Simulation summary

compound; case; theory; remark; Ir-O bond length in the transition state (breaking bond) [Å]; rigid-slab imaginary frequency at the first-order saddle point, given as a positive number [cm-1]; total net Bader charge of the adsorbed species in the TS geometry [e]; zero-point energy contribution to the forward activation barrier [eV]
the reaction Ir(acac)(CO)2* → Ir(CO)2* + acac* on Ir(111) precovered with 7.4 O per nm²; 1.61 nm² cell, acac: acetylacetonate; rev-vdW-DF2; "the barrier may be far too high, as the path may not begin at the reactant's lowest pose; DFT didn't follow the whole path"; 2.24; 76; -0.31; -0.06